{"formula": "Ti2SiGe", "sg": "C2/m", "case": "(010) surface, 3.7 Å slab", "xc": "DFT (LDA)", "remark": "doubtful: it includes the strain energy of another functional's geometry", "E_surf [J/m^2]": 2.09}